Simulation summary

Bi4O4TeS [P4/nmm] (SL with (m, n) = (2, 2)) was studied in PBEsol, where its density of states within about 0.4 eV of the Fermi energy equals 0.055 states/eV per atom.
OsAsP [P2/m] (1 + 1 superlattice) was studied in LDA, where its atomic volume equals 15.4 Å³ per atom.
Within MS2, Al3Ga3P4As2 [Cm] (SL with (m, n) = (1, 1)) is found to have a calculated electronic band gap of 1.62 eV.
Within PET-OMat-S (machine-learned potential), MnCoNi [I4mm] is found to have a bulk modulus of 95 GPa.
Within PBEsol, ZnCdHg2S4 [P3m1] (SL with (m, n) = (1, 1)) is found to have a theoretical density of 6.196 g/cm³, a nearest-neighbor distance averaged over all atoms of 2.454 Å, an a-axis lattice constant of 4.046 Å, a cell parameter along the c axis of 13.37 Å, a Cd–neighbour distance averaged over the 4 closest atoms of 2.503 Å and a Zn–neighbour distance averaged over the 4 closest atoms of 2.396 Å.
Al4P2AsSb [Cm] was studied in PBEsol, where its calculated electronic band gap equals 0.64 eV.
Within RPBE, AlBN2 [P3m1] is found to have an E_f of -0.77 eV/atom.
Within PBE, La4SbBi3 [Pm-3m] is found to have an E_f of -1.12 eV/atom.
Within RPBE, GaSbSe3 [Cc] is found to have a CBM effective mass of 0.57 m_e.
In2AlGaSSe3 [P3m1] (SL with (m, n) = (1, 1)) was studied in rVV10, where its hole effective mass (harmonic mean over directions) equals 0.197 m_e.
Ti2Ta2CN [Cmmm] (SL with (m, n) = (1, 1)) was studied in LAK, where its density of states within about 0.4 eV of the Fermi energy equals 0.434 states/eV per atom.
Within r²SCAN, Cs2CdPbBr6 [P4/mmm] (SL with (m, n) = (1, 1)) is found to have a CBM effective mass of 0.32 m_e.